Calculated properties

rhombohedral Hf2CS (No. 166), H_i⁰, 28-atom cell, from the pure elements by DFT-LDA (remark: doubtful: it includes the strain energy of another functional's geometry) => defect formation enthalpy ΔHf 0.55 eV
tetragonal VMoCo2Si2 (No. 115), neutral vanadium antisite on the Mo site, 24-atom cell, from the pure elements by SevenNet-l3i5 (machine-learned potential) => defect formation enthalpy ΔHf -0.30 eV